Relaxed structures from a DFT study of these cases:
- an S vacancy with added H near the interface of amorphous Al2O3 on monolayer MoS2
- an S vacancy near the interface of amorphous Al2O3 on monolayer MoS2

They can include metastable forms and reference structures, such as a clean host or a free molecule. Learned potentials proposed many of the starting structures, and made any amorphous part.

A periodic cell (Al60H9Mo16O94S31, net moment 1 μB), relaxed in r2SCAN+rVV10:
210
Lattice="12.6898 0 0 0 10.9897 0 0 0 19.6064" pbc="T T T"
S 3.732 7.079 1.435
S 3.72 1.594 1.528
S 2.113 4.349 1.54
S 5.322 4.337 1.507
S 0.558 7.067 1.515
S 6.888 7.066 1.536
S 2.128 9.847 1.492
S 5.327 9.846 1.495
S 0.516 1.617 1.629
S 6.898 1.599 1.554
S 10.061 1.595 1.573
S 8.479 4.337 1.568
S 11.656 4.34 1.565
S 10.052 7.086 1.563
S 8.478 9.831 1.558
S 11.613 9.832 1.571
Mo 5.245 6.141 3.044
Mo 2.204 6.176 3.046
Mo 3.718 8.905 2.983
Mo 2.142 0.671 3.091
Mo 5.301 0.67 3.087
Mo 8.467 0.672 3.12
Mo 11.641 0.668 3.135
Mo 3.723 3.442 3.08
Mo 6.879 3.429 3.118
Mo 10.068 3.432 3.129
Mo 8.464 6.164 3.118
Mo 11.664 6.178 3.101
Mo 0.557 8.905 3.067
Mo 6.874 8.905 3.088
Mo 10.053 8.915 3.13
Mo 0.558 3.457 3.151
H 3.738 7.029 3.993
S 3.721 1.595 4.633
S 0.627 7.086 4.622
S 6.805 7.071 4.634
S 2.171 9.761 4.585
S 5.254 9.783 4.615
S 0.563 1.588 4.68
S 6.868 1.585 4.67
S 10.058 1.591 4.678
S 8.468 4.338 4.686
S 2.193 4.408 4.658
S 5.262 4.371 4.657
S 11.655 4.38 4.669
S 10.065 7.084 4.672
S 8.449 9.82 4.674
S 11.673 9.808 4.668
H 1.93 10.655 6.559
H 8.291 6.988 6.758
H 9.003 2.093 7.098
H 3.18 2.345 7.299
O 2.207 2.652 7.341
O 11.316 3.541 7.336
O 2.241 10.924 7.435
O 10.506 9.171 7.638
O 11.615 6.608 7.679
O 8.48 6.91 7.705
O 12.304 0.665 7.818
O 4.676 2.058 7.768
O 0.715 8.918 7.841
O 9.405 1.678 7.866
O 6.606 4.575 8
O 1.033 5.36 8.04
O 3.814 4.806 8.098
Al 11.962 4.919 8.11
Al 1.3 1.331 8.208
Al 11.208 2.052 8.173
Al 10.19 7.576 8.174
Al 11.957 9.894 8.201
Al 0.736 7.166 8.279
O 2.695 7.591 8.288
Al 5.21 3.624 8.394
Al 2.486 9.395 8.449
O 4.507 9.908 8.424
Al 2.156 4.072 8.461
Al 7.086 6.092 8.601
O 5.578 7.153 8.577
Al 5.113 0.63 8.685
Al 3.919 6.433 8.758
O 6.782 1.095 9.118
O 0.458 2.785 9.19
Al 8.496 1.423 9.392
Al 5.492 8.747 9.365
O 2.321 1.122 9.649
O 11.536 4.867 9.845
O 10.845 1.952 9.938
O 10.069 7.255 9.884
O 0.213 7.336 9.989
O 11.981 9.922 9.989
O 9.326 0.065 10.154
O 5.215 3.41 10.19
O 2.584 3.78 10.15
O 6.858 9.367 10.234
O 2.131 9.667 10.22
O 7.566 6.212 10.304
O 4.818 0.563 10.498
O 3.66 6.183 10.516
Al 1.572 2.399 10.639
O 7.979 2.596 10.631
Al 11.738 3.315 10.669
Al 11.498 6.442 10.743
Al 11.188 0.308 10.804
Al 3.086 0.162 10.944
Al 6.161 1.944 10.857
O 4.622 8.585 10.889
Al 0.546 8.876 10.891
Al 3.953 4.472 11.103
Al 8.199 10.127 11.08
Al 8.899 7.174 11.305
O 0.135 0.925 11.383
Al 3.389 7.578 11.634
Al 5.595 9.97 11.746
O 0.452 3.263 11.828
Al 6.801 5.636 11.778
O 9.133 8.861 11.84
O 7.021 0.202 11.989
O 10.518 3.568 12.021
O 2.577 1.691 12.134
Al 8.804 3.151 12.056
O 10.205 6.263 12.092
O 1.73 7.962 12.133
O 12.537 5.731 12.241
O 5.281 4.991 12.282
O 12.018 8.445 12.301
O 3.871 10.366 12.42
O 10.607 10.861 12.492
O 5.831 2.306 12.623
O 2.836 4.409 12.634
O 7.672 4.343 12.678
O 7.704 6.825 12.731
Al 0.722 1.56 12.907
Al 10.519 9.142 13.016
Al 0.968 4.457 13.084
Al 10.911 4.974 13.086
Al 0.43 7.199 13.125
O 8.789 1.832 13.197
O 6.176 9.049 13.187
O 3.978 7.154 13.317
Al 7.05 1.274 13.616
Al 3.176 2.731 13.61
Al 10.288 1.081 13.704
Al 6.052 3.846 13.686
O 1.384 0.058 13.797
Al 3.121 10.847 13.876
Al 3.351 5.62 14.016
O 11.971 1.577 14.08
O 1.445 2.883 14.129
Al 8.076 5.763 14.1
O 1.522 5.906 14.141
Al 4.883 8.416 14.169
O 12.149 4.377 14.299
O 9.607 4.838 14.306
O 4.303 3.913 14.481
O 9.439 8.679 14.463
O 3.715 1.32 14.658
O 12.064 7.184 14.659
O 6.847 2.647 14.819
O 6.524 5.284 14.803
Al 7.463 9.167 14.756
O 6.922 10.932 14.801
O 3.629 9.516 14.937
O 11.687 9.783 14.911
Al 0.229 10.985 15.105
O 9.75 0.463 15.214
Al 12.565 2.864 15.38
O 6.002 8.266 15.501
Al 0.033 5.675 15.656
O 8.434 6.608 15.714
O 3.613 5.898 15.815
Al 10.101 7.161 15.755
Al 9.887 4.38 16.03
Al 12.513 8.409 15.987
Al 10.01 9.831 16.022
O 10.779 2.852 16.222
Al 4.399 4.363 16.247
O 1.116 9.668 16.226
O 0.48 1.329 16.259
Al 4.061 1.467 16.41
O 10.985 5.705 16.394
O 8.226 9.652 16.428
O 0.652 4.148 16.471
Al 2.857 9.556 16.518
Al 7.047 0.051 16.644
Al 7.002 2.785 16.586
Al 7.071 5.544 16.591
O 0.942 7.037 16.613
Al 9.83 1.43 16.68
O 3.332 3.043 16.816
O 8.315 4.165 16.777
O 10.871 8.38 16.77
O 5.716 1.349 16.883
O 5.886 4.12 17.049
O 8.141 1.471 17.142
Al 2.612 6.647 17.116
O 2.991 0.23 17.206
Al 5.549 8.107 17.194
O 3.615 8.17 17.33
O 10.559 0.033 17.476
Al 1.942 3.849 17.615
Al 1.337 0.808 17.682
O 6.301 6.679 17.682
O 5.925 9.819 17.685
H 11.32 10.899 18.072
O 2.589 5.319 18.21
H 5.428 10.255 18.387
O 1.499 2.386 18.555
O 0.337 10.864 18.729
H 0.502 9.95 18.963
H 1.028 2.377 19.409

A periodic cell (Al60H9Mo16O94S31, charge +1), relaxed in r2SCAN+rVV10:
210
Lattice="12.6898 0 0 0 10.9897 0 0 0 19.6064" pbc="T T T"
S 3.655 7.129 1.43
S 3.648 1.653 1.524
S 6.812 1.652 1.535
S 2.038 4.408 1.521
S 5.243 4.407 1.493
S 8.401 4.39 1.542
S 11.582 4.39 1.542
S 0.482 7.121 1.478
S 6.809 7.116 1.498
S 9.976 7.14 1.533
S 2.097 9.884 1.5
S 5.213 9.885 1.495
S 8.399 9.888 1.53
S 11.546 9.89 1.544
S 9.987 1.648 1.551
S 0.454 1.665 1.612
Mo 5.184 6.246 3.015
Mo 2.111 6.259 3.007
Mo 3.659 8.897 3.009
Mo 0.487 8.955 3.042
Mo 2.078 0.726 3.085
Mo 5.221 0.724 3.08
Mo 8.388 0.727 3.095
Mo 11.57 0.722 3.114
Mo 0.48 3.51 3.129
Mo 3.647 3.511 3.065
Mo 6.806 3.488 3.094
Mo 9.991 3.488 3.104
Mo 8.387 6.22 3.09
Mo 11.587 6.233 3.073
Mo 6.793 8.954 3.06
Mo 9.98 8.968 3.099
S 3.652 1.663 4.624
S 11.577 4.437 4.644
S 2.118 4.492 4.626
S 5.187 4.464 4.62
S 0.554 7.148 4.601
S 6.73 7.141 4.617
S 9.989 7.139 4.642
S 2.099 9.792 4.572
S 5.19 9.817 4.609
S 8.373 9.873 4.642
S 11.599 9.863 4.639
S 0.49 1.643 4.665
S 6.795 1.644 4.652
S 9.98 1.647 4.651
S 8.392 4.396 4.661
H 1.98 10.691 6.515
H 8.331 6.954 6.751
H 8.98 1.852 7.036
H 3.039 7.553 7.056
H 3.207 2.381 7.274
O 2.238 2.688 7.329
O 11.34 3.473 7.303
O 2.254 10.944 7.411
O 10.625 9.122 7.649
O 11.526 6.522 7.68
O 8.506 6.912 7.703
O 12.351 0.647 7.812
O 4.705 2.059 7.759
O 9.41 1.587 7.856
O 0.828 8.828 7.862
O 6.624 4.591 8.021
O 1.03 5.411 8.033
O 3.052 7.656 8.021
Al 11.184 1.987 8.127
O 3.849 4.814 8.075
Al 11.96 4.826 8.119
Al 1.325 1.372 8.192
Al 10.165 7.574 8.206
Al 12.052 9.883 8.207
Al 0.454 7.124 8.26
Al 5.245 3.611 8.394
O 4.547 9.927 8.432
Al 2.166 4.104 8.46
Al 2.576 9.485 8.45
Al 7.169 6.077 8.635
O 5.699 7.172 8.6
Al 5.156 0.651 8.69
Al 4.111 6.382 8.778
O 6.817 1.097 9.121
O 0.514 2.829 9.168
Al 8.531 1.403 9.413
Al 5.571 8.774 9.375
O 2.327 1.103 9.641
O 11.535 4.84 9.848
O 10.872 1.937 9.898
O 10.08 7.263 9.915
O 0.186 7.319 9.987
O 12.056 9.922 9.986
O 2.626 3.794 10.134
O 9.366 0.048 10.18
O 5.242 3.414 10.189
O 2.197 9.618 10.196
O 7.619 6.205 10.336
O 6.922 9.377 10.262
O 4.846 0.579 10.497
O 3.67 6.215 10.477
Al 1.609 2.415 10.63
O 8.012 2.586 10.643
Al 11.755 3.284 10.676
Al 11.218 0.295 10.806
Al 11.491 6.408 10.775
Al 6.191 1.951 10.873
O 4.672 8.583 10.876
Al 0.574 8.848 10.901
Al 3.124 0.182 10.952
Al 3.98 4.477 11.108
Al 8.252 10.126 11.142
O 0.149 0.956 11.365
Al 8.927 7.189 11.359
Al 3.429 7.599 11.64
O 0.486 3.274 11.814
Al 6.837 5.639 11.802
Al 5.631 9.969 11.767
O 9.186 8.865 11.905
O 7.045 0.206 12.011
O 10.545 3.536 12.033
O 2.609 1.696 12.113
Al 8.822 3.145 12.077
O 10.214 6.226 12.107
O 1.754 7.943 12.108
O 12.553 5.722 12.238
O 5.3 5.011 12.27
O 12.053 8.438 12.306
O 3.891 10.357 12.41
O 10.646 10.869 12.499
O 5.848 2.311 12.632
O 2.866 4.411 12.621
O 7.688 4.336 12.692
O 7.728 6.827 12.764
Al 0.745 1.569 12.9
Al 0.994 4.455 13.085
Al 10.929 4.948 13.106
Al 0.459 7.183 13.128
Al 10.598 9.165 13.099
O 8.803 1.826 13.215
O 6.196 9.043 13.2
O 4.005 7.157 13.31
Al 7.066 1.272 13.64
Al 3.208 2.727 13.607
Al 10.311 1.087 13.711
Al 6.073 3.844 13.703
O 1.408 0.058 13.772
Al 3.144 10.836 13.876
Al 3.379 5.619 14.012
O 11.997 1.579 14.074
O 1.475 2.88 14.117
Al 8.098 5.756 14.129
O 1.553 5.905 14.125
Al 4.911 8.403 14.187
O 12.176 4.37 14.303
O 9.621 4.816 14.321
O 4.322 3.916 14.479
O 9.457 8.665 14.506
O 3.743 1.311 14.648
O 12.093 7.169 14.655
O 6.859 2.642 14.834
O 6.539 5.281 14.815
Al 7.49 9.161 14.784
O 11.707 9.758 14.843
O 6.946 10.923 14.819
O 3.647 9.503 14.931
Al 0.245 10.972 15.08
O 9.784 0.452 15.22
Al 12.583 2.854 15.385
O 6.027 8.26 15.519
Al 0.044 5.666 15.668
O 8.45 6.591 15.742
O 3.639 5.904 15.806
Al 10.107 7.165 15.786
Al 12.54 8.392 15.972
Al 10.018 9.828 16.049
Al 9.899 4.375 16.051
O 0.495 1.311 16.246
O 10.797 2.847 16.226
O 1.127 9.659 16.195
Al 4.406 4.363 16.258
Al 4.079 1.458 16.407
O 10.999 5.706 16.402
O 0.67 4.139 16.473
Al 2.868 9.546 16.511
O 8.242 9.649 16.457
Al 7.014 2.778 16.603
Al 7.08 5.533 16.614
O 0.964 7.026 16.613
Al 7.06 0.046 16.666
Al 9.849 1.426 16.688
O 3.343 3.031 16.804
O 8.327 4.156 16.795
O 10.912 8.389 16.77
O 5.731 1.342 16.894
O 8.16 1.464 17.149
O 5.895 4.114 17.058
Al 2.637 6.641 17.113
O 3.003 0.22 17.193
Al 5.564 8.103 17.211
O 3.629 8.168 17.33
O 10.584 0.027 17.48
Al 1.962 3.836 17.615
Al 1.351 0.798 17.674
O 6.31 6.672 17.7
O 5.938 9.815 17.703
H 11.342 10.889 18.08
O 2.633 5.301 18.193
H 5.418 10.258 18.383
O 1.512 2.373 18.549
O 0.359 10.843 18.72
H 0.517 9.923 18.936
H 1.021 2.369 19.393

A periodic cell (Al60H9Mo16O94S31, net moment 1 μB), relaxed in r2SCAN+rVV10:
210
Lattice="12.6898 0 0 0 10.9897 0 0 0 19.6064" pbc="T T T"
S 3.705 1.706 1.543
S 2.088 4.436 1.509
S 5.293 4.482 1.532
S 0.506 7.208 1.502
S 3.697 7.198 1.456
S 6.854 7.188 1.542
S 2.127 9.944 1.529
S 5.306 9.972 1.501
S 0.499 1.708 1.632
S 6.874 1.731 1.566
S 10.039 1.716 1.581
S 8.449 4.464 1.578
S 11.624 4.458 1.561
S 10.016 7.21 1.567
S 11.596 9.949 1.584
S 8.461 9.961 1.562
Mo 2.141 6.271 2.996
Mo 3.77 8.995 3.005
Mo 2.131 0.784 3.104
Mo 5.285 0.791 3.102
Mo 8.445 0.799 3.127
Mo 11.619 0.782 3.144
Mo 0.53 3.561 3.133
Mo 3.696 3.56 3.081
Mo 6.857 3.561 3.127
Mo 10.042 3.557 3.132
Mo 5.214 6.329 3.06
Mo 8.434 6.29 3.127
Mo 11.632 6.298 3.095
Mo 0.531 9.015 3.087
Mo 6.859 9.035 3.092
Mo 10.031 9.036 3.136
S 3.705 1.717 4.64
S 2.163 4.533 4.641
S 5.223 4.53 4.649
S 0.613 7.186 4.622
S 2.183 9.849 4.587
S 5.263 9.893 4.647
S 0.545 1.705 4.684
S 6.847 1.717 4.683
S 10.04 1.719 4.678
S 8.444 4.466 4.694
S 11.638 4.499 4.659
S 6.774 7.219 4.658
S 10.04 7.204 4.677
S 8.433 9.947 4.679
S 11.65 9.928 4.678
H 2.026 10.747 6.52
H 8.311 6.982 6.76
H 8.787 1.508 6.939
H 3.053 7.576 7.026
H 3.175 2.345 7.292
O 11.346 3.428 7.275
O 2.217 2.675 7.359
O 2.195 10.957 7.456
O 11.511 6.422 7.725
O 8.504 6.907 7.708
O 10.639 9.06 7.709
O 12.284 0.628 7.814
O 9.292 1.482 7.756
O 4.701 2.072 7.778
O 0.813 8.791 7.896
Al 11.037 1.924 7.998
O 6.662 4.585 8.025
O 3.905 4.843 8.014
O 1.043 5.391 8.046
O 3.081 7.676 7.992
Al 1.239 1.389 8.223
Al 11.988 4.714 8.188
Al 10.17 7.501 8.223
Al 12.05 9.861 8.236
Al 0.412 7.082 8.264
Al 5.282 3.615 8.386
Al 2.252 4.152 8.379
Al 2.548 9.476 8.443
O 4.551 9.949 8.41
Al 7.181 6.076 8.641
O 5.722 7.185 8.581
Al 5.181 0.66 8.683
Al 4.138 6.404 8.745
O 6.832 1.117 9.143
O 0.463 2.815 9.211
Al 5.562 8.787 9.343
Al 8.581 1.43 9.427
O 2.219 1.106 9.685
O 10.647 1.929 9.755
O 11.53 4.712 9.905
O 10.072 7.183 9.931
O 0.141 7.277 9.996
O 12.063 9.949 10.03
O 2.688 3.839 10.056
O 5.273 3.451 10.19
O 2.173 9.611 10.191
O 9.308 10.978 10.185
O 6.891 9.379 10.261
O 3.695 6.223 10.445
O 7.594 6.194 10.354
O 4.814 0.613 10.474
Al 1.672 2.537 10.606
O 8.006 2.58 10.67
Al 11.772 3.05 10.683
Al 11.058 0.253 10.787
Al 11.476 6.29 10.774
O 4.642 8.601 10.83
Al 3.103 0.193 10.929
Al 6.196 1.955 10.872
Al 0.541 8.801 10.906
Al 4.011 4.496 11.098
Al 8.207 10.089 11.172
O 12.457 1.225 11.362
Al 8.927 7.139 11.371
Al 3.414 7.611 11.599
O 0.553 3.333 11.806
Al 6.827 5.622 11.826
Al 5.598 9.96 11.751
O 9.169 8.822 11.902
O 7.006 0.199 12.012
O 2.549 1.694 12.083
Al 8.818 3.131 12.102
O 10.563 3.432 12.069
O 10.193 6.143 12.112
O 1.738 7.921 12.084
O 5.282 5.021 12.309
O 12.541 5.716 12.268
O 12.051 8.439 12.343
O 3.861 10.358 12.374
O 10.565 10.831 12.517
O 5.811 2.31 12.635
O 2.885 4.383 12.587
O 7.673 4.316 12.703
O 7.73 6.804 12.783
Al 0.676 1.633 12.854
Al 1.014 4.471 13.099
Al 10.932 4.878 13.109
Al 0.463 7.172 13.143
Al 10.575 9.137 13.116
O 8.761 1.804 13.228
O 4.008 7.168 13.241
O 6.178 9.03 13.174
Al 7.03 1.258 13.642
Al 3.19 2.723 13.616
O 1.337 0.058 13.66
Al 10.279 1.08 13.712
Al 6.026 3.83 13.749
Al 3.081 10.809 13.829
Al 3.449 5.604 13.96
O 11.967 1.576 14.085
O 1.457 2.876 14.12
Al 8.102 5.711 14.13
O 1.6 5.896 14.11
Al 4.903 8.38 14.167
O 12.182 4.364 14.33
O 9.615 4.753 14.326
O 4.271 3.915 14.526
O 9.438 8.625 14.514
O 3.71 1.269 14.602
O 12.13 7.157 14.68
O 6.819 2.614 14.843
O 6.538 5.261 14.807
Al 7.482 9.145 14.78
O 6.933 10.901 14.815
O 3.632 9.489 14.885
O 11.659 9.757 14.854
Al 0.225 10.958 15.026
O 9.76 0.454 15.23
Al 12.559 2.833 15.398
O 6.021 8.256 15.503
Al 0.013 5.647 15.697
O 3.745 6.025 15.695
O 8.438 6.543 15.752
Al 10.066 7.16 15.823
Al 12.536 8.377 15.988
Al 10.019 9.827 16.048
Al 9.859 4.357 16.069
O 1.147 9.611 16.056
O 0.494 1.276 16.226
O 10.778 2.837 16.255
Al 4.073 1.413 16.354
Al 4.253 4.431 16.42
O 10.969 5.695 16.408
O 8.24 9.63 16.45
O 0.633 4.119 16.514
Al 2.861 9.533 16.472
Al 6.958 2.754 16.611
Al 7.025 5.494 16.601
Al 7.051 0.022 16.666
Al 9.824 1.413 16.707
O 0.969 6.978 16.655
O 3.284 2.928 16.751
O 8.279 4.125 16.801
O 10.904 8.377 16.777
O 5.71 1.304 16.882
O 5.826 4.092 17.039
Al 2.685 6.652 16.994
O 2.994 0.186 17.158
O 8.131 1.448 17.157
Al 5.556 8.089 17.196
O 3.626 8.173 17.309
O 10.567 0.01 17.484
Al 1.954 3.747 17.584
Al 1.356 0.775 17.658
O 6.274 6.647 17.68
O 5.941 9.789 17.703
O 2.929 5.156 17.872
H 11.328 10.83 18.072
H 5.465 10.207 18.43
O 1.506 2.334 18.563
O 0.355 10.707 18.562
H 0.635 10.202 19.329
H 1.02 2.317 19.416

A periodic cell (Al60H9Mo16O94S31, charge -1, net moment 2 μB), relaxed in r2SCAN+rVV10:
210
Lattice="12.6898 0 0 0 10.9897 0 0 0 19.6064" pbc="T T T"
S 2.253 4.385 1.548
S 5.447 4.378 1.547
S 3.863 7.133 1.488
S 0.651 7.163 1.532
S 2.252 9.896 1.544
S 5.46 9.903 1.536
S 3.851 1.638 1.574
S 7.027 1.657 1.598
S 10.19 1.664 1.615
S 8.606 4.404 1.607
S 11.781 4.41 1.595
S 7.038 7.148 1.559
S 10.176 7.16 1.598
S 8.611 9.907 1.597
S 11.738 9.9 1.621
S 0.655 1.656 1.668
Mo 5.417 6.229 3.05
Mo 2.274 6.257 3.029
Mo 3.869 8.944 3.027
Mo 2.277 0.719 3.137
Mo 5.432 0.723 3.131
Mo 3.853 3.487 3.114
Mo 11.786 6.254 3.13
Mo 0.671 8.969 3.12
Mo 7.017 8.976 3.127
Mo 8.6 0.74 3.163
Mo 11.766 0.734 3.177
Mo 0.687 3.514 3.16
Mo 7.012 3.489 3.152
Mo 10.199 3.504 3.165
Mo 8.596 6.237 3.15
Mo 10.178 8.985 3.17
S 2.317 9.788 4.636
S 3.852 1.648 4.671
S 0.694 1.654 4.711
S 6.997 1.651 4.716
S 10.194 1.668 4.715
S 8.595 4.409 4.717
S 2.32 4.497 4.659
S 5.385 4.46 4.673
S 11.8 4.451 4.685
S 6.933 7.147 4.682
S 0.76 7.151 4.673
S 10.188 7.152 4.709
S 5.391 9.821 4.665
S 8.581 9.891 4.715
S 11.794 9.88 4.712
H 2.032 10.781 6.506
H 8.229 7.03 6.746
H 8.71 1.497 6.925
H 3.022 7.602 6.994
H 3.129 2.357 7.278
O 11.283 3.445 7.288
O 2.175 2.689 7.365
O 2.149 10.977 7.456
O 9.224 1.488 7.74
O 11.47 6.435 7.724
O 8.455 6.934 7.691
O 10.591 9.079 7.716
O 12.233 0.645 7.811
O 4.66 2.089 7.787
O 0.77 8.808 7.898
Al 10.968 1.926 7.965
O 6.633 4.595 8.043
O 3.873 4.861 8.007
O 1.001 5.403 8.045
O 3.043 7.693 7.963
Al 1.188 1.405 8.213
Al 11.945 4.728 8.179
Al 0.372 7.096 8.244
Al 10.123 7.513 8.201
Al 12.008 9.878 8.22
Al 5.245 3.633 8.377
Al 2.221 4.173 8.361
Al 2.502 9.488 8.422
O 4.51 9.964 8.406
Al 7.144 6.098 8.626
O 5.682 7.203 8.575
Al 5.139 0.672 8.675
Al 4.096 6.427 8.724
O 6.787 1.129 9.149
O 0.417 2.826 9.213
Al 5.522 8.804 9.334
Al 8.538 1.446 9.417
O 2.166 1.118 9.684
O 10.594 1.939 9.735
O 11.488 4.725 9.898
O 10.028 7.194 9.914
O 2.645 3.862 10.044
O 0.101 7.289 9.984
O 12.024 9.966 10.021
O 9.261 0.002 10.177
O 5.228 3.468 10.186
O 2.137 9.618 10.178
O 7.552 6.217 10.343
O 6.848 9.394 10.257
O 3.651 6.246 10.429
O 4.771 0.624 10.471
Al 1.633 2.559 10.593
O 7.963 2.596 10.662
Al 11.731 3.057 10.659
Al 11.01 0.267 10.771
Al 11.433 6.303 10.756
O 4.604 8.618 10.825
Al 3.057 0.204 10.917
Al 6.151 1.974 10.859
Al 0.498 8.814 10.888
Al 3.968 4.519 11.083
Al 8.164 10.104 11.166
O 12.399 1.243 11.357
Al 8.887 7.154 11.354
Al 3.37 7.632 11.586
Al 5.554 9.977 11.743
O 0.51 3.346 11.797
Al 6.785 5.641 11.812
O 9.129 8.835 11.889
O 6.965 0.21 12.012
O 2.508 1.714 12.075
Al 8.776 3.147 12.091
O 10.521 3.446 12.055
O 10.151 6.158 12.099
O 1.694 7.937 12.074
O 5.239 5.043 12.297
O 12.498 5.732 12.258
O 12.007 8.456 12.332
O 3.814 10.372 12.368
O 10.517 10.846 12.506
O 5.769 2.327 12.624
O 2.841 4.404 12.575
O 7.63 4.334 12.689
Al 0.63 1.653 12.841
O 7.69 6.821 12.77
Al 0.971 4.488 13.088
Al 10.891 4.892 13.093
Al 0.418 7.188 13.131
Al 10.532 9.153 13.105
O 8.719 1.822 13.219
O 3.962 7.188 13.232
O 6.132 9.046 13.169
O 1.293 0.078 13.647
Al 6.987 1.276 13.633
Al 3.147 2.741 13.606
Al 10.238 1.097 13.701
Al 5.98 3.848 13.738
Al 3.037 10.829 13.822
Al 3.405 5.622 13.951
O 11.923 1.595 14.076
O 1.414 2.894 14.11
Al 8.06 5.727 14.115
O 1.555 5.913 14.1
Al 4.854 8.4 14.164
O 12.139 4.379 14.319
O 9.573 4.767 14.311
O 4.225 3.935 14.514
O 9.394 8.643 14.502
O 3.667 1.289 14.593
O 12.086 7.173 14.669
O 6.778 2.634 14.829
O 6.495 5.282 14.789
Al 7.435 9.166 14.775
O 11.614 9.776 14.84
O 6.887 10.921 14.809
O 3.588 9.511 14.88
Al 0.185 10.972 15.017
O 9.716 0.474 15.219
Al 12.518 2.847 15.391
O 5.972 8.288 15.503
Al 12.66 5.661 15.687
O 3.7 6.048 15.683
O 8.395 6.559 15.736
Al 10.023 7.177 15.81
Al 12.494 8.391 15.979
O 1.107 9.619 16.025
Al 9.979 9.845 16.035
Al 9.815 4.373 16.056
O 0.452 1.289 16.218
O 10.733 2.854 16.244
Al 4.024 1.431 16.351
Al 4.197 4.453 16.422
O 10.924 5.71 16.393
O 8.2 9.65 16.438
O 0.593 4.134 16.505
Al 2.815 9.555 16.47
Al 6.91 2.769 16.6
Al 6.977 5.508 16.585
O 0.924 6.991 16.643
Al 7.004 0.038 16.665
Al 9.781 1.429 16.7
O 3.234 2.946 16.742
O 8.233 4.141 16.782
O 10.86 8.393 16.763
O 5.666 1.323 16.865
O 5.778 4.107 17.017
Al 2.641 6.673 16.987
O 2.941 0.209 17.142
O 8.086 1.464 17.145
Al 5.509 8.109 17.199
O 3.579 8.191 17.297
O 10.532 0.025 17.465
Al 1.906 3.761 17.591
Al 1.305 0.793 17.663
O 6.223 6.658 17.657
O 5.9 9.803 17.707
O 2.89 5.17 17.849
H 11.288 10.84 18.061
H 5.552 10.158 18.538
O 0.33 10.671 18.521
O 1.44 2.35 18.556
H 0.537 10.273 19.37
H 1.079 2.309 19.474
